DFT results

amorphous InGaZnO4 of low density (5.53 g/cm³), hydroxyl's H at interstitial H (charge +1) | r2SCAN (remark: such values missed their lab check, which had only other elements; a learned potential made the glass; some sites aren't minima in HSE06; some sites include a lasting rearrangement of the glass) | absolute ²H quadrupole coupling constant C_Q, averaged over the 5 sites where the attached O is coordinated by 2 In and 1 Zn 0.246 MHz | size of the quadrupole coupling C_Q of ²H (mean over the 3 sites where its O is bonded to 3 In) 0.255 MHz | absolute ²H quadrupole coupling constant C_Q, averaged over the 4 sites where the attached O is coordinated by 1 In and 1 Ga 0.235 MHz | size of the quadrupole coupling C_Q of ²H (mean over the 3 sites where its O is bonded to 1 In, 1 Ga and 1 Zn) 0.237 MHz
benzene adsorbed on Si(100)-(2×1), with one Cl on each dimer atom, coverage 0.85 per nm², intact | ωB97M-V//r2SCAN+rVV10 (remark: not checked against measurements) | adsorption energy E_ads (negative = exothermic) -0.32 eV
zinc-blende CdS [F-43m], As on S's site | DD-RSH-CAM | As–S nearest-neighbour bond length for charge +5 2.24 Å | off-center displacement of As (charge state +5) 2.24 Å | As–S nearest-neighbour bond length for charge +3 2.27 Å | off-center displacement of As (charge state +3) 1.69 Å | As–S nearest-neighbour bond length for charge +1 2.33 Å | off-center displacement of As (charge state +1) 0.71 Å
amorphous SiO2 with one OH group to six Si (modelled as Si36O75H6), one HF molecule, at one cell's bottleneck, in a ring of 11 Si and 11 O atoms, centred 1.67 Å from the nearest atom of the undisturbed glass, closest contact H to O 1.47 Å | r2SCAN on r2SCAN+rVV10 geometries (remark: not checked against measurements; the glass is a bond-switching model) | permeation activation energy EP (maximum along the most favorable pathway through the glass, measured from the free gas) 0.26 eV | migration energy Em (deepest site to the peak of the lowest-barrier path across the glass) 0.91 eV
MoO* + * → Mo* + O* on Mo(321), with * a surface site | r2SCAN+rVV10//rev-vdW-DF2 (remark: the same calculation in rev-vdW-DF2 missed its lab check) | intrinsic activation energy of the surface step, from the adsorbed reactant 0.62 eV
β-Si3N4(0001) with 6.0 OH and 6.0 NH per nm², trichloro(cyclopentadienyl)hafnium adsorbed, 1.50 nm² cell | ωB97M-V//r2SCAN+rVV10 (remark: not checked against measurements; includes a surface proton's move; the slab has a lower form) | molecular adsorption energy (negative if bound) -1.33 eV
a-SiO2 slab with 4.1 surface OH per nm², reaction C11H19O2* + H2 → Hthd + H* at a full inhibitor layer of 2,2,6,6-tetramethyl-3,5-heptanedione (enol) (bound by Hthd + OH* → C11H19O2* + H2O; 1.4 per nm²), 1.45 nm² cell | r2SCAN+rVV10 (remark: this method missed its lab check on layers' densities and losses; one patch of a glass that a learned potential made; the reference surface relaxed to a lower form; the slab has a lower form) | Ea from the adsorbed state 1.95 eV | apparent barrier (transition state vs. separated reactants) 1.88 eV | ΔEr for forming the adsorbed products from the non-interacting reactants 0.58 eV | reaction energy between isolated reactants and isolated products 1.49 eV | E_des of the gaseous product 0.91 eV
orthorhombic NiSi [No. 62], Pd impurity, rich limits set by the pure elements or spontaneous vacancies, ignoring other compounds | r2SCAN (remark: this method missed its lab check; may not be converged with the cell's size; this route is in doubt) | Q (V_Si mechanism, equilibrium, Ni-rich, from the most stable site) 1.99 eV | activation energy for Si-vacancy-mediated diffusion at equilibrium under Si-rich conditions, referenced to the most stable site 4.82 eV
a-SiO2 of ordinary density, built by bond switching, containing one interstitial Li atom, Fermi level at mid-gap | r2SCAN+rVV10 on r2SCAN geometries (remark: not checked against measurements; the glass is a bond-switching model) | most stable charge state 1 e
Tc–Ag pair (neutral atoms, isolated), lowest electronic state found, head-on collision, by centre-of-mass energy | scalar-relativistic MP2 (remark: not checked against measurements; less sure, as one determinant describes the pair poorly) | closest-approach distance at 10 eV 1.693 Å | closest-approach distance at 30 eV 1.434 Å | closest-approach distance at 3000 eV 0.4949 Å
Si in place of one Ti atom 4.7 Å below the Si-terminated C54-TiSi2(111) surface, axes a < b < c | r2SCAN+rVV10 on rescaled rev-vdW-DF2 geometries (remark: the same calculation in rev-vdW-DF2 missed its lab check on pure metals; the clean surface is partly reconstructed) | reaction energy ΔE for host + Si(s) → Si-substituted host + Ti(s) 4.44 eV
gaseous SbEt2, name: diethylantimony | PBE0-D3(BJ)//ωB97X-D3(BJ) (remark: not checked against measurements) | ionization energy without geometry relaxation 7.41 eV | IE_ad 7.22 eV | EA (vertical) 0.82 eV | adiabatic electron affinity 0.92 eV | anion VDE 0.91 eV